First-principles data

Bi6IrO12 in R-3, No. 148 was studied in DFT (r2SCAN), where its V/N equals 15.2 Å3/atom.
Within DFT (r2SCAN), the (110) surface of CuZn2InS4 in Pmn21 is found to have an IP of 5.55 eV.
Within DFT (r2SCAN), Rb3O in P63/mcm, No. 193 is found to have a reflectance difference between polarizations at 633 nm of 4 points, a mean interband contribution to Im ε between 800 and 2500 nm of 1.68, a mean absorption cross section per unit volume of a small sphere in water at wavelengths from 700 to 1350 nm of 23.4 μm² per μm³ and a mean absorption cross section per unit volume of a small sphere in water at wavelengths from 400 to 700 nm of 14.8 μm² per μm³.
Within DFT (r2SCAN), the (001) face of ZnSnAsP in I212121, No. 24 is found to have an E_surf of 0.74 J/m^2.
Within full matrix elements in PBEsol, on HSE06's bands, ScAlCO in P63mc, No. 186 is found to have a μh from full matrix elements of 57 cm² V⁻¹ s⁻¹.
CdInSbTe in R3m, No. 160 (temperature: 300) was studied in hybrid DFT (HSE06), where its BTE-calculated κ_latt in the direction of easiest heat flow at 300 K (DFT-HSE06) equals 6.75 W/m-K, its directionally averaged lattice thermal conductivity κL of the isotopically pure crystal at 300 K from the HSE06 phonon BTE equals 6.66 W/m-K, its τ_4ph⁻¹/τ_tot⁻¹ for heat-carrying phonons at T = 300 K (HSE06, Boltzmann equation) equals 18.4 %, its thermal-conductivity-weighted median phonon mean free path at 300 K from HSE06 BTE calculations equals 141.7 nm, its BTE-calculated a-axis lattice thermal conductivity κL at T = 300 K at the HSE06 level equals 6.75 W/m-K and its b-axis lattice thermal conductivity at 300 K (HSE06, phonon BTE) equals 6.75 W/m-K.
Ti2Pd3Pt3 in P63/mmc, No. 194 was studied in DFT (r2SCAN), where its V/N equals 14.9 Å3/atom.
The (211) surface of ZrZn in Pm-3m was studied in DFT (r2SCAN), where its E_vac − EF equals 3.78 eV.
Within DFT (r2SCAN), CuZn2GaS4 in I-4 is found to have an ε_inf of 6.26, a lowest optical phonon frequency ω_opt(Γ) of 89 cm-1, a highest optical phonon frequency for q → 0 including the nonanalytic term of 374 cm-1 and a mean wavenumber of the polar vibrational modes of 263 cm-1.
Li4NiSb2O8 in P21/c, No. 14 was studied in r²SCAN+U, where its modulus of rigidity (G) equals 22 GPa and its modulus of elasticity equals 57 GPa.
Y2BC2 in I4/mmm, No. 139 was studied in DFT (r2SCAN), where its ρ(300 K) for 8 nm × 8 nm wire (r2SCAN, SOC-corrected where applicable) equals 22.8 uOhm cm, its τ_Drude(300 K) equals 9.6 fs, its phonon-limited resistivity at 77 K from the Ziman formula (r2SCAN, including any spin-orbit correction) equals 2.86 uOhm cm, its r2SCAN plasma frequency equals 4.06 eV, its phonon-limited TCR at 300 K (r2SCAN, including any SOC correction) equals 0.444 % per K and its resistivity along the most resistive direction divided by that along the least resistive (r²SCAN, any spin-orbit correction included) equals 3.29.
Within r²SCAN+rVV10, CdPb2Bi2 in I4/mmm, No. 139 is found to have a V/N of 35.9 Å3/atom.